According to r2SCAN, Ca16NiSi7O32 [P1, triclinic] has an E_form of -3.2 eV per atom. According to r2SCAN, the (10-10) surface of ScTe [P63/mmc] has an Ead (intact NH3, r2SCAN) of -1.13 eV. According to r2SCAN+rVV10, Y4CuTe3 [R-3m, rhombohedral] has a magnetization M of 0.0 μB/atom. At the r2SCAN+rVV10 level, the (110) surface plane of ordered Mg0.125Cd0.875Te [F-43m, cubic] shows a surface energy of 0.4 J m⁻². According to band alignment in G0W0 (on r2SCAN's bands), the (110) surface of thortveitite-type Sc2Ge2O7 [C2/m] has an ionisation potential of the most stable crystal face from one-shot GW of 9.46 eV and a G0W0 electron affinity of the most stable surface of 2.27 eV. At the HSE06 (on a learned potential's structures, which DFT didn't relax again where its forces were small, with any size correction from that potential's own relaxations, and in HSE06's lattice) level, BaV4O8 [C2/m] shows an Em (Cu_i, lowest-barrier path, HSE06) of 0.908 eV. At the r2SCAN level, BaAuZn2Ge [I4mm, tetragonal] shows a crystallographic density Dx of 8.11 g/cm³, a ΔE vs. competing phases of 5 meV/atom, a cohesive energy per atom of 2.96 eV per atom and an electronic density of states at the Fermi level N(EF) of 0.33 per eV per atom. In the lab, RbBiSiS4 (monoclinic) shows a density of 4.015 g/cm³ (153 K, X-ray density). According to r2SCAN, RbBiSiS4 [P21/c, monoclinic] has a crystallographic density Dx of 3.92 g/cm³, a ΔE vs. competing phases of -24 meV/atom and a cohesive energy per atom of 3.72 eV per atom. At the r2SCAN level, Hf3TiN2 [Pm] shows a shear modulus of 108 GPa and a Young's modulus (Y) of 274 GPa. According to r2SCAN, Zr5C3N2 [R-3m, rhombohedral] has a magnetization M of 0.0 μB/atom. According to r2SCAN+rVV10, Ba2Ge [Pnma, orthorhombic] has a bulk modulus of 25 GPa. At the r2SCAN+rVV10 level, the (100) surface plane of defect chalcopyrite CdGa2Te4 [I-4, tetragonal] shows a surface energy of 0.5 J m⁻².